alpha-Al2O3 [R-3c], Fe on Al's site, charge -2, spin 3/2, about C3 symmetry by r²SCAN on HSE06 geometries => integrated spin density summed over all Al sites 0.01 electrons, integrated spin density summed over all Fe sites 2.79 electrons, integrated spin density summed over all O sites 0.20 electrons
amorphous indium gallium oxide with an atomic In:Ga ratio of 3:1, metal atom (of those within 4 Å) whose 1s level changes most at interstitial H (charge +1) by LAK ΔSCF on r²SCAN geometries (remark: not checked against measurements; a learned potential made the glass; without the cell's charged background, about 0.2 eV higher per unit of positive charge; some sites include a lasting rearrangement of the glass) => average In 3d binding energy shift for 12 sites occupied by In, with respect to the In average in the defect-free film 0.16 eV, In 3d XPS binding-energy shift from the element's average in the defect-free film (lowest of 12 sites occupied by In) -0.45 eV, In 3d core-level binding energy shift relative to the In average in the defect-free film (maximum over 12 sites where the atom is In) 0.70 eV, mean In 3d core-level binding-energy shift over the 4 sites bonded to 5 O (relative to the In mean in the defect-free film) 0.27 eV, mean In 3d core-level binding-energy shift over the 7 sites bonded to 6 O (relative to the In mean in the defect-free film) 0.13 eV
magnesium at the coincidence-lattice interface of copper (111) with the (0001) face of β-phase Si3N4, most stable solute position, Γ = 1/0.50 atoms/nm², 9:1 interface supercell, twisted by 0°, Si3N4 lattice strained -0.3% and -0.3% by DFT-r2SCAN (remark: an idealized interface, with no sites tried inside the Si3N4) => distance between the magnesium solute and its closest nitrogen neighbor 2.03 Å, distance between the magnesium solute and its closest copper neighbor 2.53 Å, distance between the magnesium solute and its closest silicon neighbor 2.80 Å, atoms-in-molecules (AIM) charge of the Mg solute atom 1.63 e, Voronoi volume of the Mg solute 13.7 Å3
substitutional S on the Si site at the Si-terminated CoSi2(111)/N-terminated WC-type TaN(0001) coincidence interface, solute coverage 1 atom per 0.86 nm², 7:12 coincidence cell, 10.9° rotation, TaN strained -2.2% and -2.2% by DFT-r2SCAN (remark: not checked against measurements; an idealized interface, with no sites tried inside the TaN; a lower structure may exist; the clean interface may be only metastable; the conductor would break within itself first; the fracture surfaces are metastable) => free-surface segregation energy from a substitutional site in bulk CoSi2 (negative if bound), solute on the CoSi2 fracture surface -2.01 eV
the gas-phase dissociation Mo(O)H → MoH + O by CCSD(T)//ωB97X-D3(BJ) (remark: not checked against measurements; some of this molecule's thresholds have a large triples correction) => bond dissociation energy at 0 K 5.98 eV
MoO2* → MoO* + O* on Mo(111) by harmonic transition-state theory on RPBE//rev-vdW-DF2 => decadic logarithm of the forward rate coefficient in s⁻¹ at 200 °C 3.4, decadic logarithm of the forward rate coefficient in s⁻¹ at 300 °C 5.1, decadic logarithm of the forward rate coefficient in s⁻¹ at 400 °C 6.3, base-10 logarithm of the per-site reverse rate constant in s⁻¹ at 300 °C and unit coverages 8.4
amorphous In-Ga oxide (In:Ga = 2:1), O atom (bonded to 1 In and 2 Ga; to 2 In and 2 Ga without the defect; 3.50 Å from the defect) at interstitial H (charge +1; as a hydroxyl; nearest metals Ga at 2.4 Å, In at 2.4 Å, Ga at 2.6 Å, Ga at 2.6 Å and In at 2.8 Å) by LAK on r²SCAN geometries (remark: such values missed their lab check; a learned potential made the glass; includes a lasting rearrangement of the glass) => ¹⁷O QCC (C_Q) -2.98 MHz
isolated neutral Br–Sr atom pair, lowest state found, a positive value means Sr is the positive end of the dipole by scalar-relativistic r²SCAN => dipole moment μ at an interatomic distance of 0.3 Å -1.16 D, dipole moment μ at an interatomic distance of 0.35 Å -1.85 D, dipole moment μ at an interatomic distance of 0.4 Å 0.73 D, dipole moment μ at an interatomic distance of 0.45 Å 0.57 D, dipole moment μ at an interatomic distance of 0.5 Å -0.82 D, dipole moment μ at an interatomic distance of 0.6 Å 1.38 D
6R-CaSi2 [#166], grain-boundary-free, perfectly rough surfaces (p = 0), orientationally averaged by PBEsol + a Boltzmann size-effect model (remark: not checked against measurements; its bulk resistivity comes from a calculation that missed its lab check) => square-wire resistivity at 295 K and 5 nm linewidth 111 μΩ-cm, square-wire resistivity at 295 K and 10 nm linewidth 66.6 μΩ-cm, square-wire resistivity at 295 K and 20 nm linewidth 44.1 μΩ-cm, square-wire resistivity at 295 K and 50 nm linewidth 30.8 μΩ-cm
Ta(CH3O)(ads) on nitrogen-terminated ε-TaN(10-11) by rev-vdW-DF2 (remark: this method missed its lab check) => ΔEf [Ta(s), CH4(g), H2O(g), H2(g) reference] -0.05 eV
amorphous indium gallium zinc oxide (In:Ga:Zn = 1:3:2 in atomic ratio) with interstitial oxygen, at a site where it rests at charge 0 as a peroxide ion, with O bonded to Ga at 1.88 Å, Zn at 2.08 Å, and O bonded to Ga at 1.84 Å by HSE06 (relaxed in HSE06) (remark: a learned potential made the glass; not checked against measurements, and a related check on crystals missed; one site in one model) => (0/−) acceptor level below the conduction band 1.11 eV, (−/2−) double acceptor level below the conduction band 1.55 eV, (0/2−) transition level above the valence band 1.55 eV, (0/−) acceptor level above the valence band 1.77 eV, (−/2−) double acceptor level above the valence band 1.33 eV
one H sitting in an O vacancy of amorphous In-Zn oxide having In:Zn = 1:1 by DD-PBE0 (remark: a learned potential made the glass; not checked against measurements; only 9 of 21 sites gave a value; in r2SCAN it would probably ionise first at some sites) => site-to-site variation (standard deviation) of the lowest single-step migration energy, H moving among metals at charge +1 0.50 eV
free-standing (100) slab of monoclinic (P21/c) Hf0.5Zr0.5O2 with 6 cation layers, cations ordered in alternating Hf and Zr planes, 4 H2O per surface, in-plane cell area 27 Å² by r²SCAN+rVV10 (remark: not checked against measurements; some molecules are loosely bound and turn easily; sensitive to the arrangement of H) => cation interlayer relaxation Δd_1,2 vs. bulk (counted from the higher-E_vac surface) 0.1 %, cation interlayer relaxation Δd_2,3 vs. bulk (counted from the higher-E_vac surface) 0.0 %, cation interlayer relaxation Δd_3,4 vs. bulk (counted from the higher-E_vac surface) 0.1 %, cation interlayer relaxation Δd_4,5 vs. bulk (counted from the higher-E_vac surface) 0.0 %, cation interlayer relaxation Δd_5,6 vs. bulk (counted from the higher-E_vac surface) 0.1 %
H-terminated GaN(0001)-(2×2) with N adatoms, reaction Ga(CH3)3(g) + H* → Ga(CH3)2* + CH4(g) (exchange with a surface group; the molecule's C atom bonds to the surface group's H atom, and the rest of the molecule stays on the surface) at a surface N adatom, periodic surface cell, 1.05 nm² by r²SCAN+rVV10 => Bader charge of the reacting N atom at the transition state -1.55 e, Bader charge of the reacting H atom at the transition state 0.34 e, Bader charge of the reacting Ga atom at the transition state 1.41 e, Bader charge of the reacting C atom at the transition state -0.43 e
tetragonal (P42/nmc) Hf0.5Zr0.5O2 doped with 6.25 at.% C (cation basis), relaxed lattice parameters and positions (zero stress), one Hf15Zr15C2O64 SQS, no configurational averaging by HSE06 on r²SCAN+rVV10 geometries (remark: the same calculation in r2SCAN+rVV10 missed its lab check; the tetragonal cell is distorted, and is tetragonal only on average) => energy above the polar orthorhombic phase (Pca2_1) 14.6 meV per formula unit
gaseous InCl2(OPh), name: dichloro(phenoxo)indium by PBE0-D3(BJ)//ωB97X-D3(BJ) (remark: not checked against measurements) => vertical ionization energy 8.38 eV, adiabatic ionisation energy 7.84 eV, vertical first electron affinity 1.16 eV, AEA 2.53 eV, E(neutral) − E(anion) at the anion's equilibrium geometry 3.45 eV
TiSi2 [#70], sulfur in an interstitial position (S_{i}), host Si forced off its site and replaced there by S, exposed to 1 bar H2S + 1 bar H2, compound formation suppressed by PBEsol on rescaled r²SCAN geometries (remark: not checked against measurements) => log10 of the sulfur solubility (atoms per host atom) at 100 °C -35.3, log10 of the sulfur solubility (atoms per host atom) at 400 °C -20.7, log10 of the sulfur solubility (atoms per host atom) at 800 °C -13.8
NiSi2, [11-2]-oriented open step edge on the (111) face, fluorite-type, stepped (132) surface, no reconstruction, full Si-Ni-Si terrace termination, terrace width = 7.6 Å, step height = 1 layer, minimum-energy edge (PBEsol, mid-range μ), CN_min = 5 (Si), stoichiometric, values for Si with CN = 8 (r_cut = 2.80 Å) by DFT-PBEsol => displacement u⊥ from the bulk lattice site (normal to the vicinal plane, positive outwards) 0.17 Å, average relative bond-length change Δd/d_bulk 1.4 %
AlRu [#221], vacancy-assisted tantalum migration, replacing aluminum, with an aluminum-site vacancy as its partner by DFT-r2SCAN (remark: this method missed its lab check; the vacancy wasn't relaxed in its final electronic state) => activation energy of diffusion at a fixed vacancy concentration 4.32 eV
Ir(111) slab with a p(2×2) array of O adatoms in threefold fcc positions (¼ monolayer), C atom (bonded to 3 H and N; C-N 1.45 Å; one of 4 alike) of intact adsorbed HfCp(NMe2)3, adsorption density 0.98 nm⁻² by r²SCAN on r²SCAN+rVV10 geometries (remark: the hole is probably overscreened in this small cell; a charge-transfer final state, so the main line may lie higher) => atoms-in-molecules (AIM) charge on C with the core vacancy present and its charge counted -0.77 e, adsorbate Bader electron gain in the core-hole state (overstates charge transfer) 0.69
t-ZrO2, lithium dopant on a zirconium site (LiZr) by DFT-r2SCAN (remark: the spin is unsure) => number of unpaired electrons in the +2 charge state 1, number of unpaired electrons in the -1 charge state 0.0, number of unpaired electrons in the -3 charge state 0.0, local magnetic moment on the Li atom in charge state +2, within its PAW sphere 0.00 μB
a-InGaZnO4 at a low density of 5.53 g/cm³, O atom (bonded to 1 In, 2 Ga and 1 Zn; 3.67 Å from the defect) at an O vacancy (charge +2; the missing O was bonded to 1 Ga and 3 Zn; nearest metals Ga at 2.3 Å, Zn at 2.6 Å, Zn at 3.1 Å, Zn at 3.5 Å and Ga at 3.6 Å) by LAK on r²SCAN geometries (remark: such values missed their lab check; a learned potential made the glass) => ¹⁷O QCC (C_Q) -2.96 MHz
otherwise hydrogen-terminated Ge(110) surface, reaction SiH2Cl* → SiH* + HCl(g) (elimination from an adsorbed fragment; the group's Cl leaves with one of its own H atoms) at two bonded surface atoms (Ge-SiH2Cl and Ge-H), periodic surface cell, 1.36 nm² by rev-vdW-DF2//r²SCAN+rVV10 (remark: not checked against measurements) => forward reaction barrier, Ea,fwd 2.29 eV, ΔE‡_rev (adsorbed products) 0.15 eV, energetic span δE, max(Ej − Ei) with state j after state i, desorption included 2.43 eV
gas-phase electron-impact dissociative ionization e + MoO2F → MoOF⁺ + O + 2e by B2GP-PLYP-D3(BJ)//ωB97X-D3(BJ) (remark: not checked against measurements) => 0 K thermochemical threshold energy 14.89 eV